First-principles data

formula, symmetry, experimental value, method, result
claudetite I (As2O3), -, "refractive index = 1.92 (claudetite, at 589 nm, anisotropic crystal)", r2SCAN+rVV10 shifted to the HSE06 gap, principal index of refraction at λ = 589 nm with vibration direction 54° from c 1.97; b-axis refractive index at 589 nm 2.00; RI at 589 nm (vibration direction 16° from a) 2.04
triclinic C12H16N2NiO8, P-1, -, r2SCAN+rVV10 shifted to the HSE06 gap, "n (λ = 589 nm, E at 7° to b) 1.53; RI at 589 nm (vibration direction 29° from a) 1.84; principal index of refraction at λ = 589 nm with vibration direction 41° from c 1.89"